Computed values

We ran DFT (PBE) on YAlO$_3$ (R$\bar{3}$c) (remark: doubtful) and found that its energy relative to the Pm-3m structure is -115.2 meV/atom.
When cubic PbZrO$_3$ (input space group Pmmm, No. 47) is calculated with DFT (PBE), the energy relative to the Pm-3m structure is 0.00 meV/atom.
When cubic PbHfO3 (Pm-3m) (started as Pmmm) is calculated with WC (remark: doubtful: it includes the strain energy of another functional's geometry), the energy relative to the Pm-3m structure is 0.01 meV/atom.